| formula | symmetry | method | lowest zone-center optical phonon frequency (negative if imaginary) [1/cm] |
|---|---|---|---|
| InAg<sub>2</sub>BaSe<sub>4</sub> | I-42m, tetragonal | HSE06 hybrid DFT | 37.36 |